{"formula": "Hf3ZrN4", "sg": "Pm-3m", "case": "neutral N vacancy (next to 6 Hf), 32-atom cell", "xc": "DFT (r2SCAN)", "average outward relaxation of the first-neighbor shell around the defect [Å]": -0.035, "largest displacement of a host atom [Å]": 0.045}
{"formula": "RbTiPBr2", "sg": "P-6m2", "case": "neutral Ti-on-P antisite, 35-atom cell", "xc": "DFT (PBEsol)", "average outward relaxation of the first-neighbor shell around the defect [Å]": -0.030, "largest displacement of a host atom [Å]": 0.224}
{"formula": "HfSn3S7Se", "sg": "P3m1", "case": "V_S^0 (site 3 of 7), 36 atoms/cell", "xc": "PBE+D3(BJ)", "average outward relaxation of the first-neighbor shell around the defect [Å]": 0.050, "largest displacement of a host atom [Å]": 0.660}
{"formula": "IrCo3Si4", "sg": "R3", "case": "Si_Co^0, 32 atoms/cell", "xc": "DFT (PBEsol)", "average outward relaxation of the first-neighbor shell around the defect [Å]": 0.025, "largest displacement of a host atom [Å]": 0.203}
{"formula": "SnSi5N8", "sg": "R-3m", "case": "neutral N vacancy (next to 4 Si), 28-atom cell", "xc": "DFT (r2SCAN)", "average outward relaxation of the first-neighbor shell around the defect [Å]": 0.062, "largest displacement of a host atom [Å]": 0.119}
{"formula": "FeAl2B6", "sg": "C2/m", "case": "B_Al^0, 27 atoms/cell", "xc": "DFT (PBEsol)", "average outward relaxation of the first-neighbor shell around the defect [Å]": -0.015, "largest displacement of a host atom [Å]": 0.136}
{"formula": "Si4C3Ge", "sg": "Amm2", "case": "V_Ge^0, 32 atoms/cell", "xc": "DFT (r2SCAN)", "average outward relaxation of the first-neighbor shell around the defect [Å]": -0.256, "largest displacement of a host atom [Å]": 0.442}
{"formula": "2H-SiC", "sg": "P6_3mc", "case": "Si_C^0, 36 atoms/cell", "xc": "DFT (PBE)", "average outward relaxation of the first-neighbor shell around the defect [Å]": 0.252, "largest displacement of a host atom [Å]": 0.269}